Calculated properties

ωB97M-V/SMD//B3LYP-D4 gives the oxidative attack of H2O2 on the Si–Si bond of SiF3–SiH2OH (a cluster representing silicon) in water (reactants plus 3 explicit H2O, etchant conc. 1 M, multistep oxidative route) (remark: this method missed its lab check) a ΔG‡ component at 25 °C from the electronic energy in vacuum of -50.3 kJ/mol, an implicit solvation term in ΔG‡ (25 °C) of 42.2 kJ/mol, a ΔZPE‡ at 25 °C of 2.3 kJ/mol, a ΔH_therm contribution to ΔG‡(25 °C) of -3.3 kJ/mol and an entropic component of the activation free energy (−TΔS, 25 °C) of 60.0 kJ/mol.

r2SCAN with HSE06 band edges gives a Rh_Mg center in MgZn7Se8 [#216] (ordered alloy, chemical potentials referenced to the elemental phases) (remark: not checked against measurements) a formation energy (EF = Eg/2) of 3.55 eV and an energetically most favorable charge state, Fermi level halfway between VBM and CBM of 0.00 e.

PBEsol on HSE06 geometries predicts that Al on Si's site next to vanadium (V, which isn't a vacancy) on Si's site in 4H-SiC [P63mc] (4H polytype, charge -1, spin 1/2, on the hexagonal site of Si and the quasi-cubic site of Si, about Cs symmetry, nucleus: Si with 4 C at 1.84 to 1.90 Å, 3.11 Å from the atom with the most spin, mean of 2 alike) (remark: the isotropic part lacks core polarization) has an A_iso(²⁹Si) of -34.8 MHz and an anisotropic ²⁹Si hyperfine constant b (A∥ = a + 2b) of -1.64 MHz.

harmonic transition-state theory on RPBE//rev-vdW-DF2 predicts that the reaction H2* → 2 H* on Al-terminated D023-ZrAl3(110) (remark: DFT didn't follow the whole path) has a log10 kf(200 °C) in s⁻¹ of 3.7, a log10 kf(300 °C) in s⁻¹ of 4.7, a log10 kf(400 °C) in s⁻¹ of 5.4, a common logarithm of the rate constant of the back reaction in s⁻¹ per site, at 300 °C and unit coverages of 4.5 and a log10 of the reactive sticking probability at 300 °C of -7.3.

LAK on r2SCAN geometries gives a Ga atom (bonded to 4 O; 3.05 Å from the defect) at interstitial H (charge +1; as a hydroxyl; nearest metals In at 2.6 Å, In at 2.7 Å, In at 2.8 Å, In at 2.9 Å and Ga at 3.1 Å) in amorphous In-Ga-Zn-O (In:Ga:Zn = 4:2:3) (remark: such values missed their lab check; a learned potential made the glass) a ⁷¹Ga quadrupole coupling C_Q (eQV_zz/h) of 14.0 MHz.

r2SCAN ΔSCF on HSE06 geometries gives an O atom (bonded to 1 Si at 1.61 Å and 2 Hf at 2.15 to 2.32 Å; 3.3 Å from the defect's centre; 0.4 Å into the amorphous HfO2 from the SiO2/HfO2 interface nearest the channel's lower face) at Si on Hf's site (charge 0; 1.9 Å into the amorphous HfO2 from the SiO2/HfO2 interface nearest the channel's lower face) in a stack of HfO2/SiO2 on Si(001) (remark: atoms' shifts narrowly missed their lab check; one small model of the interface; includes a wider rearrangement of the stack; includes this model's interface dipole) a ΔEB(O 1s) relative to the average inside the defect-free amorphous SiO2 on the upper channel surface of -1.02 eV.

r²SCAN predicts that an O atom (bonded to 3 In and 1 Zn; 2.59 Å from the defect) at an O vacancy (charge 0; the missing O was bonded to 4 In; nearest metals In at 1.5 Å, In at 1.9 Å, In at 2.4 Å, In at 2.6 Å and In at 3.7 Å) in amorphous In-Ga-Zn-O (In:Ga:Zn = 10:1:1) (remark: such values missed their lab check; a learned potential made the glass; includes a lasting rearrangement of the glass) has a NQCC C_Q for ¹⁷O of -2.73 MHz and an EFG asymmetry parameter η of 0.82.

DD-PBE0 on HSE06 geometries gives a nearest-neighbor V_Zn–S_O pair in wurtzite ZnO [#186] (charge +1, spin 1/2, about C1 symmetry, nucleus: Zn with 4 O at 1.94 to 1.98 Å, 3.57 Å from the atom with the most spin) (remark: the sign means little, as η is near 1) a quadrupole coupling constant of ⁶⁷Zn of -4.40 MHz.

B3LYP-D4/C-PCM predicts that the intermediate in the aqueous oxidation of the Si-As bond of SiH2(OH)-AsH2 (a cluster model of arsenic-doped silicon) by H2O2 with HF (3 further explicit waters, etchant at 1 mol/L, its parts already together, multistep oxidation; at this point: adduct) has a distance between the central Si and the leaving As of 2.526 Å.

r2SCAN + transition-state theory with a kT/h prefactor predicts that a-La2O3/a-SiO2 interface with a nearby oxygen vacancy (1.2 Å into the amorphous SiO2 from interface 1, total charge +1, reaction: Si-H-Si → Si-Si + H on a nearby anion) (remark: one path at one site in one model; an end point may not be fully relaxed; the path dips below its end; the products have a lower arrangement; not checked against measurements) has a log10(k_reverse [s⁻¹]) at 125 °C, incl. ZPE of -6.9 and a log10(k_reverse [s⁻¹]) at 400 °C, incl. ZPE of 1.4.

r²SCAN predicts that V migration by the vacancy mechanism in Ni2Si [Pnma] (on Ni's site, paired with a vacancy of Ni, axes b < a < c) (remark: not checked against measurements; activation energies built on it missed their lab check) has a diffusion barrier along [010] of 1.78 eV, an upper bound on the 3D migration barrier of 1.97 eV and a highest transition-state energy among the impurity hops, referenced to the ground-state impurity–vacancy complex of 1.38 eV.

transition-state theory with Eckart tunneling on ωB97M-V//ωB97X-D3(BJ) predicts that the gas-phase protolysis WCl6 + CH3C(O)OH → W(CH3C(O)O)Cl5 + HCl (remark: this method missed its lab check on rates; part of the path wasn't followed, so the barrier may be higher) has a log10 of the high-pressure-limit rate constant (cm³ molecule⁻¹ s⁻¹) at 100 °C of -24.9, a log10 of the high-pressure-limit rate constant (cm³ molecule⁻¹ s⁻¹) at 200 °C of -22.7, a log10 of the high-pressure-limit rate constant (cm³ molecule⁻¹ s⁻¹) at 300 °C of -21.2 and a log10 of the high-pressure-limit rate constant (cm³ molecule⁻¹ s⁻¹) at 400 °C of -20.2.

TASK gives a Ga vacancy near the Si3N4 interface on both polar faces of Al0.25Ga0.75N (depth 5.8 Å into Al0.25Ga0.75N from interface 1 (metal-face Al0.25Ga0.75N(0001)/Si3N4 interface), bonded to 4 N) (remark: one site in one model; a metastable level in HSE06; the defect moves or rebonds away from this site; the same calculation in HSE06 missed its lab check) a Fermi level position above the Al0.25Ga0.75N VBM where the stable charge state changes between +3 and 0 of 0.42 eV.

rev-vdW-DF2 gives the band of the antisymmetric Si-O stretch of O bonded to La and two Si (mixed with the Si-O stretch of O bonded to La and Si; one mode per cell) at the reacting site before the step La-O-H* + Hf(NMe2)4 → La-O-Hf(NMe2)3* + HNMe2 (earlier: LaCp3 binds at O-H and loses Cp as CpH, then H2O replaces the grafted group's Cp with OH, releasing CpH (twice)) on SiO2(101) (α-cristobalite, 4.9 single silanols/nm²) (1.6 nm² surface cell) (remark: other bonds also changed, which the equation doesn't show) a mean length of the bonds involved in the stretch of 1.659 Å.

r2SCAN-D4/SMD//B3LYP-D4 with 12 explicit outer waters predicts that H⁺ release from aqueous [Cd(HSO4)(H2O)5]⁺ to form dissolved [Cd(SO4)(H2O)5] (ligand, in any protonation state: sulfate) (remark: the same calculation in ωB97M-V/SMD missed its lab check; the method's mean absolute error on like measurements is 2.6 log units) has a dissociation constant (pKa, 25 °C) of -2.8.

r²SCAN predicts that a Ga dangling bond with three N back-bonds plus an added F atom near the interface between Si3N4 and the polar faces of GaN (in the GaN, 0.6 Å away from interface 1 with Si3N4, gallium face (0001)) (remark: one site in one model; shallow levels aren't counted; a lower structure may be missing; the passivant also bonds to other atoms; the carrier is trapped on other atoms nearby) has a stable defect charge at EF − EV = 0, with EV that of GaN of 1 e and a stable defect charge state at EF = EC of GaN of 0.00 e.

r²SCAN gives an H atom (of a hydroxyl; nearest O at 0.992 and 1.71 Å; its O has In at 2.17 Å (which has 6 O), In at 2.19 Å (6 O), In at 2.34 Å (5 O)) at interstitial H (charge -1; as a hydroxyl; nearest metals In at 2.5 Å, In at 2.6 Å, Ga at 2.6 Å, In at 2.6 Å and In at 2.8 Å) in amorphous In-Ga-Zn-O (In:Ga:Zn = 3:2:1) (remark: such values missed their lab check, which had only other elements; a learned potential made the glass; it may ionize in a larger cell; metals trap two of the electrons, and in HSE06 such forms are almost never as stable as charge +1) an electric quadrupole coupling constant C_Q of the ²H nucleus of 0.207 MHz and an EFG asymmetry parameter η of 0.05.

rev-vdW-DF2 on r2SCAN+rVV10 geometries gives single Ta atom on free-standing monolayer 1H-MoTe2 with one Te of the top layer substituted by O (remark: the same calculation in r2SCAN+rVV10 missed its lab check) an E_ads at the most favorable site, referenced to the isolated atom, positive for binding of 6.64 eV and an energy relative to an adatom on the pristine sheet at its deepest site of -4.42 eV.

r²SCAN gives an O atom (neighbours Ga at 1.85 Å (which has 4 O), Zn at 1.96 Å (3 O), Zn at 2.00 Å (4 O), Zn at 2.01 Å (4 O); 5.38 Å from the defect) at an O vacancy holding one H (charge 0; as H on metal; the missing O was bonded to 4 Zn; nearest metals Zn at 1.8 Å, Zn at 1.9 Å, Zn at 2.1 Å, Zn at 2.4 Å and Zn at 3.6 Å) in amorphous oxide of Ga and Zn in the atomic ratio 1:5 (remark: a learned potential made the glass; this form is never the stable one in HSE06) a s-like net spin within the atom's PAW radius of 0.005 electrons and a p contribution to the atom's net spin in its projector augmented-wave (PAW) sphere of 0.049 electrons.

a collision-limit estimate on r2SCAN-D4//PBE0-D3(BJ) gives the gas-phase reaction Ti(OH)(OMe)3 → Ti(OMe)3 + OH (remark: not checked against measurements) an upper bound on log10(k∞/s⁻¹) at 200 °C of -31.6, an upper bound on log10(k∞/s⁻¹) at 300 °C of -22.9 and an upper bound on log10(k∞/s⁻¹) at 400 °C of -16.9.

TASK on r2SCAN geometries gives GaN:In (P63mc, [In] = 1.2×10²¹ cm⁻³, 2.78% of Ga sites) (periodic dopants in charge state q = 0, undoped lattice parameters from r2SCAN, w/o SOC) (remark: not checked against measurements) a v_doped/v_undoped (conduction band velocity, supercell folding corrected, at the filling level for one electron per dopant) of 0.99, a retained spectral weight (unfolded conduction band, at the level for 1 electron/dopant) of 98 %, an In contribution to the conduction band at the energy reached by filling it with one electron per dopant of 2.7 % and a pre-doping CB weight on the replaced atom at EF for 1 e⁻ per dopant of 1.0 %.

r2SCAN + T-matrix and Boltzmann transport gives a Fe_Al center in wurtzite AlN [#186] (defect charge +2, spin moment 3 μB, concentration 1·10²⁰ cm⁻³, neglecting scattering by free electrons and holes) (remark: this method missed its lab check on dopants that give free carriers; the defect's scattering is probably a little low; leaves out scattering by the defect's spin or reorientation; rough, as its electronic state depends on the k-points; the force constants are rough) a mean phonon scattering rate at 2 THz due solely to defect-induced IFC changes of 2.4 ns⁻¹, a mean phonon scattering rate at 3 THz due solely to defect-induced IFC changes of 15 ns⁻¹, a mean phonon scattering rate at 4 THz due solely to defect-induced IFC changes of 57 ns⁻¹, a mean phonon scattering rate at 6 THz due solely to defect-induced IFC changes of 90 ns⁻¹, a mean phonon scattering rate at 8 THz due solely to defect-induced IFC changes of 89 ns⁻¹ and a mean phonon scattering rate at 12 THz due solely to defect-induced IFC changes of 140 ns⁻¹.

HISS gives a nearest-neighbor Se_Si–Pt_Si pair in Si-I (net spin moment: 0 μB for charge +2, 1 μB for charge +1) (remark: such values missed their lab check) a photoluminescence linewidth at 0 K for recombination of a conduction-band electron with the defect in charge state +2 of 0.13 eV and an emission FWHM at 0 K for hole capture in charge state +1 of 0.13 eV.

a mean-field microkinetic model on r2SCAN+rVV10//rev-vdW-DF2 (worse than guessing on published processes) predicts that thermal ALD of CuAl2 on Al-terminated θ-CuAl2(001) from Cu(hfac)(cod), then Al(CH3)3, then H2 (doses: 10 Pa for 2 s then 100 Pa for 10 s then 100 Pa for 10 s, with 5 s purges, cod: 1,5-cyclooctadiene, hfac: hexafluoroacetylacetonate) (remark: this model missed its lab check; the precursor already loosens a ligand as it lands; the model has no sink for the precursor's carbon, so any that stays limits growth; saturation is unsure, as dense layers rebuild the surface; the cycles deposit an excess of the co-reactant's metal, with solid C favoured; the co-reactant alone keeps depositing its own metal) has a net Al deposition per ALD cycle at 400 °C of 69 atoms/nm² and a net Cu deposition per ALD cycle at 400 °C of 0.019 atoms/nm².